r²SCAN run on AgBr3GaH2Si3 (space group P-1) finished: atomic volume = 23 A^3/atom
r²SCAN+rVV10 run on CsHf10Te4 (space group P4/mmm) finished: atomic volume = 28 A^3/atom
r²SCAN run on InSr4 (space group Pbcm) (remark: the magnetic order is undecided) finished: largest local moment = 0.08 Bohr magnetons, saturation magnetization = 0.05 T, Fermi-level spin polarization magnitude = 68 %
r²SCAN run on Ba31O30(OH)Br (space group P1) finished: compression modulus = 66 GPa
HSE06 with spin-orbit coupling where it matters, averaged at 300 K, over all directions run on MgInAlP2Se (space group Pc), carriers: holes finished: HSE06 mean hole effective mass m_h* = 0.53 m0
an optimally tuned hybrid (PBE-based) run on F5K2OSb (space group P3_1) finished: tuned short-range exact-exchange mixing parameter = 30.7 %, mean-square spread of the Wannier orbital chosen for optimal tuning = 1.59 Å²
r²SCAN run on HfZr2As3 (space group I4/mmm), (001) surface, slab: large finished: r2SCAN-calculated hydrogen adsorption energy ΔE_H = -0.12 eV
r²SCAN+rVV10 run on MoRbSe32Sn30 (space group P1) finished: modulus of rigidity = 18 GPa, elastic modulus (E) = 44 GPa